crystal	symmetry	case	functional	remark	result
4H-silicon carbide	-	interstitial tungsten, 4H polytype, charge +3, spin 1/2, about Cs symmetry, nucleus: C with 4 Si at 1.77 to 1.90 Å, 4.09 Å from the atom with the most spin, mean of 2 alike	DD-PBE0 on HSE06 geometries	-	isotropic ¹³C hyperfine coupling a 8.82 MHz; axial ¹³C hyperfine coupling b (A∥ = a + 2b) 1.68 MHz; net spin on the atom (in its Voronoi cell) 0.013 electrons
C	Fd-3m	vacancy of C next to interstitial H, charge -2, spin 1/2, about Cs symmetry, nucleus: C with 4 C at 1.53 to 1.55 Å, 2.43 Å from the atom with the most spin, mean of 4 alike	HSE06	-	isotropic ¹³C hyperfine coupling a 20.2 MHz; axial ¹³C hyperfine coupling b (A∥ = a + 2b) 2.61 MHz; net spin on the atom (in its Voronoi cell) 0.020 electrons; net s spin on the atom (in its PAW sphere) 0.003 electrons; net p spin on the atom (in its PAW sphere) 0.013 electrons
diamond cubic silicon	Fd-3m, #227	substitutional gallium dopant complexed with interstitial carbon, charge 0, spin 1/2, about C2v symmetry, nucleus: C with 2 Si at 1.82 Å and 1 Ga at 1.92 Å, part of the defect and with the most spin	r2SCAN on HSE06 geometries	in a test radical the isotropic part was over 25% off the all-electron value	isotropic ¹³C hyperfine coupling a 116 MHz; axial ¹³C hyperfine coupling b (A∥ = a + 2b) 54.1 MHz